{"formula": "Sc2ZrPd(110) slab", "sg": "P4/mmm", "case": "9.3 Å film", "xc": "GGA-PBEsol", "surface energy [J/m²]": 1.36}